Simulation summary

## Bi6Y3Lu2La (space group C2/m, monoclinic)
MACE-MPA-0 (machine-learned potential) results
ΔE_f: -0.87 eV per atom

## Au2V3 (space group I4/mmm, tetragonal)
hybrid DFT (HSE06) results
ΔE_f: -0.08 eV per atom

## GaAgMg6 (space group I4/mmm, tetragonal)
SevenNet-0 (machine-learned potential) results
ΔE_f: -0.09 eV per atom

## YHBrI (space group P63mc)
PET-MAD-S 1.6+D3(BJ) (machine-learned potential) results
ΔE_f: -1.75 eV per atom

## Ir2Ti2Ca (space group I4/mmm, tetragonal)
DFT (r2SCAN) results
ΔE_f: -0.80 eV per atom

## tetragonal YLiO2 (space group I41/amd, tetragonal)
DFT (PBEsol) results
ΔE_f: -2.98 eV per atom

## CuSn (space group R-3m, rhombohedral)
GAM results
remark: doubtful: it relaxed to a cell whose proportions differ from the given one's by over 8%
ΔE_f: 0.09 eV per atom

## CuPdHfGe2 (space group I-4m2, tetragonal)
hybrid DFT (HSE06) results
ΔE_f: -0.47 eV per atom

## Al2ZrSi (space group I4/mmm, tetragonal)
DFT (PBEsol) results
ΔE_f: -0.52 eV per atom

## GaPd2Sc (space group P63/mmc, hexagonal)
DFT (PBEsol) results
ΔE_f: -0.86 eV per atom

## ZrPdNiGa (space group F-43m)
mBEEF results
ΔE_f: -0.70 eV per atom

## CdInLa2 (space group P4/mmm, tetragonal)
r2SCAN+D4 results
ΔE_f: -0.52 eV per atom

## Mg4GaSn (space group P4/mmm)
MS-B86bl results
ΔE_f: -0.12 eV per atom

## Cr8Mo (space group I4/mmm, tetragonal)
vdW-DF-cx results
remark: doubtful: it includes the strain energy of another functional's geometry
ΔE_f: 0.05 eV per atom

## SnAg2Au (space group I-4m2, tetragonal)
mBEEF results
remark: doubtful: it includes the strain energy of another functional's geometry
ΔE_f: -0.07 eV per atom

## Al3ScInN5 (space group R3m, rhombohedral)
optB88-vdW results
remark: doubtful: it includes the strain energy of another functional's geometry
ΔE_f: -1.43 eV per atom